First-principles data

According to r2SCAN-L, YCoFeSiGe (Pmn21) (2 + 2 superlattice) has a calculated band gap E_g of 0.00 eV.